Calculated properties

Mo3VS8 (Imm2), +4.5% shear strain between [100] and [001] by vdW-DF → density of electronic states g(E) within roughly 0.4 eV on either side of the Fermi level 0.245 states/eV per atom
LiV2O4 (P21/m, No. 11) by PBE+rVV10L → density of electronic states g(E) within roughly 0.4 eV on either side of the Fermi level 0.512 states/eV per atom, degree of spin polarisation around EF 90.46 %, maximum local spin moment 1.384 Bohr magnetons
Pt4B3 (C2/c, No. 15) by LDA → density of electronic states g(E) within roughly 0.4 eV on either side of the Fermi level 0.239 states/eV per atom
HfZrTi2W8 (P3m1) by PBEsol → density of electronic states g(E) within roughly 0.4 eV on either side of the Fermi level 0.585 states/eV per atom
Ta3AlC2 MAX phase, uniaxially strained by +2% along [0001], zero transverse strain by PBEsol → density of electronic states g(E) within roughly 0.4 eV on either side of the Fermi level 0.196 states/eV per atom, ΔE vs. the undeformed cell 5.674 meV atom⁻¹, axial stress under uniaxial loading (tensile positive) 7.477 GPa
V6O7F5 (Amm2), Amm2 order with 60% unlike pairs by WC → density of electronic states g(E) within roughly 0.4 eV on either side of the Fermi level 0.496 states/eV per atom, degree of spin polarisation around EF 98.60 %, maximum local spin moment 2.020 Bohr magnetons
HfNiGe2 (Pmmn, No. 59) by WC → density of electronic states g(E) within roughly 0.4 eV on either side of the Fermi level 0.408 states/eV per atom
Ta7WC6Si2 (Cm, No. 8), +1.6% uniaxial deformation along [001] by LAK → density of electronic states g(E) within roughly 0.4 eV on either side of the Fermi level 0.354 states/eV per atom
Hf2Zr3TiN6 (Cm, No. 8), +1.5% isotropic strain within the (001) plane by PBE → density of electronic states g(E) within roughly 0.4 eV on either side of the Fermi level 0.358 states/eV per atom
HfTa5N6 (P-6m2) by PBE → density of electronic states g(E) within roughly 0.4 eV on either side of the Fermi level 0.211 states/eV per atom
IrPt2Ni5Si8 (Pm, No. 6), +2.4% equibiaxial strain in (001), other strain components zero by PBEsol → density of electronic states g(E) within roughly 0.4 eV on either side of the Fermi level 0.281 states/eV per atom, ΔE vs. the undeformed cell 19.77 meV atom⁻¹, ⟨σ∥⟩ (tension positive) 9.544 GPa
SbB2N3 (Amm2, No. 38) by LDA (remark: doubtful) → density of electronic states g(E) within roughly 0.4 eV on either side of the Fermi level 0.107 states/eV per atom
ordered Hf0.5Zr0.5TaS4 (P2/m, No. 10), -3% uniaxial deformation along [010] by LDA → density of electronic states g(E) within roughly 0.4 eV on either side of the Fermi level 0.335 states/eV per atom
W2MoVS8 (Pmm2, No. 25), -1.5% isotropic strain within the (010) plane by r2SCAN → density of electronic states g(E) within roughly 0.4 eV on either side of the Fermi level 0.227 states/eV per atom
ordered Ta0.5Nb0.5Co2 (P-3m1, No. 164), +2% isotropic strain within the (0001) plane by PBE → density of electronic states g(E) within roughly 0.4 eV on either side of the Fermi level 1.478 states/eV per atom, degree of spin polarisation around EF -11.35 %, maximum local spin moment 1.124 Bohr magnetons, ΔE vs. the undeformed cell 10.83 meV atom⁻¹, ⟨σ∥⟩ (tension positive) 7.343 GPa
Si7C3Ge4 (R3m), -3% biaxial strain in the (0001) plane by r2SCAN → density of electronic states g(E) within roughly 0.4 eV on either side of the Fermi level 0.170 states/eV per atom
PtSeTe (P3m1, No. 156), P3m1 ordered phase, 100% dissimilar pairs by r2SCAN+rVV10 → density of electronic states g(E) within roughly 0.4 eV on either side of the Fermi level 0.278 states/eV per atom
Nb3W3C5 (Cm, No. 8) by PBEsol → density of electronic states g(E) within roughly 0.4 eV on either side of the Fermi level 0.412 states/eV per atom
TiRuPt2Si8 (P2/m, No. 10), pressure: 4 GPa by vdW-DF-cx → density of electronic states g(E) within roughly 0.4 eV on either side of the Fermi level 0.382 states/eV per atom
CuO2 (Fd-3m, No. 227), +1% isotropic strain within the (001) plane by PBEsol → density of electronic states g(E) within roughly 0.4 eV on either side of the Fermi level 1.108 states/eV per atom, maximum local spin moment 0.000 Bohr magnetons
ordered Sn0.375Ge0.625 (Pm, No. 6), pressure: 2 GPa by vdW-DF-cx → density of electronic states g(E) within roughly 0.4 eV on either side of the Fermi level 0.073 states/eV per atom
Ta3Nb3C2P4 (P-3m1), on the lattice of Ta3Nb3C2As4 by r2SCAN → density of electronic states g(E) within roughly 0.4 eV on either side of the Fermi level 0.726 states/eV per atom
TaSi5Ge6 (C2, No. 5) by GFN1-xTB (tight binding) → density of electronic states g(E) within roughly 0.4 eV on either side of the Fermi level 0.611 states/eV per atom
Ta2NbPS10 (Pmm2, No. 25), pressure: 0.5 GPa by r2SCAN (remark: doubtful: the cell's symmetry or starting geometry may have kept it from a lower structure) → density of electronic states g(E) within roughly 0.4 eV on either side of the Fermi level 0.425 states/eV per atom